DFT results

HSE06 gives a (101) slab of HfZr₂Ga₂ (P4/mbm, #127) (11.5 Å slab) a density of states N(E) averaged over approximately EF ± 0.2 eV of 0.687 states/eV per atom.

WC gives ScTe₄ (P4/mcc, #124) a density of states N(E) averaged over approximately EF ± 0.2 eV of 0.352 states/eV per atom.

rigid-ion Morse (force field) gives a (100) slab of Sc₄GeO₈ (C2/m, #12) (5.0 Å slab) a surface energy of 1.48 J/m².

HSE06 gives Ca₂ZnCdAsP (Pm, #6) a calculated VBM–CBM gap of 1.23 eV.